C4H4BrN2NaO3 in C2/c, H vacancy (V_{H}), site 8f at 0.21 0.04 0.23
functional: r²SCAN+rVV10 with HSE06 band edges
number of unpaired electrons in the +1 charge state: 0.00
number of unpaired electrons in the 0 charge state: 1
number of unpaired electrons in the -1 charge state: 0.00

Sr3W2O9 in C2/c, La-on-Sr substitution (La_{Sr}), site 4e at 0 0.24 0.25
functional: r²SCAN with HSE06 band edges
remark: further charges may be stable
number of unpaired electrons in the +1 charge state: 0.00
number of unpaired electrons in the 0 charge state: 1

Mg2CdZnS4 in I-42m, Cd vacancy
functional: r²SCAN with HSE06 band edges
number of unpaired electrons in the +2 charge state: 0.00
number of unpaired electrons in the -1 charge state: 1
number of unpaired electrons in the -2 charge state: 0.00

dirhodium trioxide(II), Rh self-interstitial (Rh_{i})
functional: r²SCAN with HSE06 band edges
remark: further charges may be stable
number of unpaired electrons in the +3 charge state: 0.00
number of unpaired electrons in the +1 charge state: 2
number of unpaired electrons in the 0 charge state: 3

BaHgSe2 in Pmc2_1, Ba-on-Hg antisite defect (Ba_{Hg}), site 2b at 0.5 0.14 0.51
functional: r²SCAN+rVV10 with HSE06 band edges
number of unpaired electrons in the +1 charge state: 1
number of unpaired electrons in the 0 charge state: 0.00

GeSi3 in P-4m2, Ge vacancy
functional: r²SCAN with HSE06 band edges
number of unpaired electrons in the 0 charge state: 0.00
number of unpaired electrons in the -1 charge state: 1

SrLa2O4 in Fd-3m, Zr-on-La substitution (Zr_{La})
functional: r²SCAN with HSE06 band edges
remark: further charges may be stable
number of unpaired electrons in the +1 charge state: 0.00
number of unpaired electrons in the 0 charge state: 1

BaMg3TiN4 in Cm, K on Ba's site
functional: r²SCAN with HSE06 band edges
remark: further charges may be stable
number of unpaired electrons in the 0 charge state: 1
number of unpaired electrons in the -1 charge state: 0.00

Cs3B6H12Se4Br in P6_3mc, N-on-Se substitution (N_{Se}), site 6c at 0.23 0.77 0.6
functional: r²SCAN with HSE06 band edges
number of unpaired electrons in the +1 charge state: 0.00
number of unpaired electrons in the 0 charge state: 1
number of unpaired electrons in the -1 charge state: 0.00

Ag2SnTeSe2 in Cmc2_1, Sn vacancy (V_{Sn})
functional: r²SCAN+rVV10 with HSE06 band edges
number of unpaired electrons in the 0 charge state: 0.00
number of unpaired electrons in the -1 charge state: 1

Sr3GeO5 in P4/ncc, O vacancy (V_{O}), site 4c at 0.25 0.25 0.29
functional: r²SCAN with HSE06 band edges
remark: further charges may be stable
number of unpaired electrons in the +2 charge state: 0.00
number of unpaired electrons in the +1 charge state: 1
number of unpaired electrons in the 0 charge state: 0.00

Ba2VN3 in Cmce, C-on-N substitution (C_{N}), site 8e at 0.25 0.28 0.25
functional: r²SCAN with HSE06 band edges
remark: further charges may be stable
number of unpaired electrons in the +1 charge state: 2
number of unpaired electrons in the 0 charge state: 1
number of unpaired electrons in the -1 charge state: 0.00

Ba2Si5N8 in Pmn2_1, Ni-on-Si substitution (Ni_{Si}), site 4b at 0.25 0.66 0.19
functional: r²SCAN with HSE06 band edges
remark: further charges may be stable
number of unpaired electrons in the -1 charge state: 3
number of unpaired electrons in the -2 charge state: 2
number of unpaired electrons in the -3 charge state: 1

tetragonal arsenic anhydride, Ge-on-As substitution (Ge_{As}), site 4a at 0.1 0.1 0
functional: r²SCAN with HSE06 band edges
number of unpaired electrons in the +1 charge state: 0.00
number of unpaired electrons in the 0 charge state: 1
number of unpaired electrons in the -1 charge state: 0.00

Mg3Si6P8 in P4_332, Mg vacancy (V_{Mg}), site 8c at 0.49 0.49 0.49
functional: r²SCAN with HSE06 band edges
remark: further charges may be stable
number of unpaired electrons in the +1 charge state: 1
number of unpaired electrons in the 0 charge state: 2
number of unpaired electrons in the -1 charge state: 1
number of unpaired electrons in the -2 charge state: 0.00

ZnWO3F2 in Cmcm, vanadium-on-Zn substitution
functional: r²SCAN with HSE06 band edges
remark: further charges may be stable
number of unpaired electrons in the +3 charge state: 0.00
number of unpaired electrons in the +2 charge state: 1
number of unpaired electrons in the +1 charge state: 2
number of unpaired electrons in the 0 charge state: 3